{"formula": "monoclinic P21/c Hf0.5Zr0.5O2 doped with 3.12% Te on the cation sites", "case": "stress-free, one quasi-random Zr16Hf15TeO64 cell", "xc": "HSE06", "remark": "not checked against measurements", "calculated energy gap (counting any defect levels) [eV]": 4.53}
{"formula": "B* on Ir(211) with 14.6 pre-adsorbed F* per nm²", "case": "1.09 nm² cell", "xc": "rev-vdW-DF2", "remark": "the layer rearranges into a higher form than its reference, and a lower one may exist; an adsorbed state may be short-lived; the layer has a lower arrangement that the search missed", "closest B(ads)–Ir(surf) contact [Å]": 1.98}
{"formula": "amorphous InGaZnO4 of low density (5.24 g/cm³)", "case": "In atom (bonded to 5 O at 2.09 to 2.15 Å), defect-free, quenched sample 7", "xc": "r2SCAN", "remark": "such values missed their lab check, which had only other elements; a learned potential made the glass", "quadrupole coupling constant C_Q of ¹¹⁵In [MHz]": -162, "ηQ": 0.54}
{"formula": "an adlayer of CH3 on Al/Ir-terminated IrAl(110)", "case": "1.02 nm² cell", "xc": "rev-vdW-DF2", "remark": "not checked against measurements", "mean energy of adsorption per adsorbed species at 9.8 nm⁻² (more negative = stronger binding, zero = unbound) [eV]": -1.84, "mean energy of adsorption per adsorbed species at 10.8 nm⁻² (more negative = stronger binding, zero = unbound) [eV]": -1.69, "mean energy of adsorption per adsorbed species at 11.7 nm⁻² (more negative = stronger binding, zero = unbound) [eV]": -1.55}
{"formula": "otherwise H-passivated Si(110) surface", "case": "reaction AsH2* + H* → AsH* + H2(g) (elimination from an adsorbed fragment; the group's H leaves with the other site's H) at two bonded surface atoms (Si-AsH2 and Si-H), 1.25 nm² cell", "xc": "r2SCAN+rVV10", "remark": "its k-points omit Γ, so the gap may be too wide; the path's product lies well above the lowest", "post-reaction HOMO level of the slab relative to E_vac (any gaseous by-product removed) [eV]": -5.10, "lowest unoccupied orbital energy of the slab on the vacuum scale after the step, once any gaseous product has left [eV]": -4.10}
{"formula": "Ru(CH2CHCH2)(cod) adsorbed on Ru(0001)", "case": "cod: 1,5-cyclooctadiene", "xc": "rev-vdW-DF2", "r(C–H) within the adsorbate [Å]": 1.18}
{"formula": "4H-SiC", "case": "C_i–C_i, 4H polytype, charge +2, Cs symmetry, local vibrational mode: the highest of 4, shared by the defect's C and C", "xc": "PBEsol at r2SCAN's lattice", "harmonic vibrational frequency [1/cm]": 1800}
{"formula": "gaseous Ag(O2CH)", "case": "name: (formato)silver", "xc": "binary-encounter-Bethe (BEB) theory on Hartree-Fock orbitals with an ωB97M-V threshold", "remark": "not checked against measurements; Hartree-Fock's electronic state may differ from DFT's", "total ionization cross section at an incident electron energy of 70 eV [Å²]": 9.80, "total ionization cross section at an incident electron energy of 100 eV [Å²]": 10.0, "total ionization cross section at an incident electron energy of 200 eV [Å²]": 8.67, "total ionization cross section at an incident electron energy of 500 eV [Å²]": 5.50, "total ionization cross section at an incident electron energy of 1000 eV [Å²]": 3.44}